Computed values

According to DFT (r2SCAN), Co₃Zn₂O₈ in P6₃mc, hexagonal (-1% biaxial strain in the (0001) plane) has a net magnetic moment μ of 0.2 Bohr magnetons per atom.
According to DFT-PBEsol, alpha-iron has a net magnetic moment μ of 2.2 Bohr magnetons per atom. When it is measured, the saturation moment per atom is 2.2 μB (bcc).
At the HSEsol level, Cs₂Fe₂Cl₃I₃ in Cm, monoclinic shows a net magnetic moment μ of 0.8 Bohr magnetons per atom.
According to DFT-PBE, CoAuIn₂ in Cmmm, orthorhombic (+3% biaxial strain in the (100) plane, other dimensions held) (remark: doubtful) has a net magnetic moment μ of 0.3 Bohr magnetons per atom.